Computed values

According to HSE06 hybrid DFT, a complex of an indium dopant on a hafnium site and a hydrogen interstitial (In_Hf–Hᵢ) in monoclinic hafnium oxide (charge -1, spin 1/2, about C1 symmetry, nucleus: Hf with 7 O at 2.10 to 2.24 Å and 1 H at 2.38 Å, with the most spin) (remark: hardly checked against measurements for such a metal; this charge is never the stable one; the orbital term is left out, and may be large; the isotropic part lacks core polarization) has an A_iso(¹⁷⁷Hf) of -15.2 MHz and a ¹⁷⁷Hf anisotropic hyperfine parameter b (A∥ = a + 2b) of 7.36 MHz.